Simulation summary

| Crystal | Symmetry | Case | Theory | Result | experiment |
|---|---|---|---|---|---|
| ScCoSn2 | Cmcm | - | r²SCAN | volume per atom 19.0 A^3/atom | - |
| Ca3Au4Al4 | Immm | - | r²SCAN | shortest Au–Al bond length 2.64 Å; shortest Ca–Au bond length 3.03 Å | - |
| Sr2RhPd3In4 | P-4m2 | - | r²SCAN | ε2^inter(0.5 eV) 110; ε2^inter(0.75 eV) 57; ε2^inter(1 eV) 34; ε2^inter(1.25 eV) 26; ε2^inter(1.5 eV) 18; ε2^inter(2 eV) 10 | - |
| C2H3F2NO | P2_1/c | - | r2SCAN+rVV10 | elastic modulus c11 66.7 GPa; elastic modulus c12 9.2 GPa; elastic modulus c13 9.7 GPa; elastic modulus c22 24.6 GPa; elastic modulus c23 12.9 GPa; elastic modulus c33 28.1 GPa | - |
| Ag5ScSe4 | C2/m | - | r²SCAN | shortest Ag–Se bond length 2.60 Å; shortest Sc–Se bond length 2.72 Å | - |
| Ba2Pd6GeB | R-3m | - | r²SCAN | bare plasma frequency ωpl 2.84 eV; rms band velocity at the Fermi level 3.48 ×10⁵ m/s; ρλ 24.2 ×10⁻¹⁶ Ω m²; minimum plasma frequency 2.58 eV; max. plasma freq. 2.95 eV; ρλ product along the best axis 22.4 ×10⁻¹⁶ Ω m² | - |
| K3Pm3NpS8 | R-3m | 237Np Mössbauer spectrum | r2SCAN+rVV10 | Np isomer shift relative to NpAl2 -4 mm/s | - |
| Sc2Ru4Ga3 | C2/m | - | r²SCAN | Sc-3d N(EF) per eV per Sc atom 0.29; Ru-4d N(EF) per eV per Ru atom 0.44; Ga-4s N(EF) per eV per Ga atom 0.025; Ga-4p N(EF) per eV per Ga atom 0.18 | - |
| thorium oxide sulfide | P4/nmm | - | r²SCAN | G 68.3 GPa; elastic modulus (E) 177 GPa; Poisson's ratio (μ) 0.29; theoretical density 8.68 g/cc; bulk modulus of elasticity 143 GPa; universal elastic anisotropy (AU) 0.16 | density = 8.78 g/cm³ (tetragonal), bulk modulus = 201 GPa |
| Cu5Ag | Pmmm | - | r²SCAN | volume per atom 12.5 A^3/atom | - |
| Au4Zn3Al | I4/mmm | - | r²SCAN | N(EF) with SOC 0.22 per eV per atom | - |
| In4GeS4 | Pa-3 | - | r²SCAN | Ge 4p-band center vs. VBM (occupied states) -1.53 eV; 3p-projected electron count per S site in the occupied bands 4.6; S 3p-band center vs. VBM (occupied states) -2.23 eV | - |
| La6RhSe5 | C2/m | - | r2SCAN+rVV10 | DOS at EF 0.65 per eV per atom | - |
| Na2CeSb2Se6 | C2/m | - | r2SCAN+rVV10 | G 18.8 GPa; elastic modulus (E) 47.0 GPa; Poisson's ratio (μ) 0.25; theoretical density 4.92 g/cc; bulk modulus of elasticity 29.3 GPa; universal elastic anisotropy (AU) 0.88 | - |
| Y7Ir2Se2 | Imm2 | - | r²SCAN | λ at the reflectance dip 490 nm; reflectivity at the bottom of the spectral dip 34 % | - |
| LiYCdBr6 | P-31c | - | r2SCAN+rVV10 | splitting of the top two valence bands 0.03 eV | - |